DFT results

[DFT (r2SCAN)] Eu₂H₂ICl (No. 99): magnetisation = 1.23 T
[DFT (r2SCAN)] IrInBa₂O₆ (No. 12): magnetisation = 0.16 T